CaP4SrZn4 (010) (space group C2/m, no. 12), 6.0 Å film | r²SCAN | surface formation energy 0.84 J/m²